Simulation summary

| crystal | system | functional | remark | passivation reaction energy (negative if exothermic) exchanging atoms with orthorhombic S8 and H2 molecules (Fermi level at mid-gap of In0.5Ga0.5As) [eV] | passivation reaction energy (negative if exothermic) from H2S, releasing 1/2 H2 (Fermi level at mid-gap of In0.5Ga0.5As) [eV] |
|---|---|---|---|---|---|
| an As dangling bond (backed by one As, one Ga and one In) with added SH near the interface of Al2O3 on As-terminated In0.5Ga0.5As(001) | 1.3 Å into the In0.5Ga0.5As from interface 2, the lower As-terminated (001) face of In0.5Ga0.5As against Al2O3 | HSE06 hybrid DFT | one site in one model; the site was built around H, so may be tight; a lower structure may be missing; the passivant also bonds to other atoms; a nearby site is lower; a lower state of another sort isn't counted; not checked against measurements | -0.30 | 0.12 |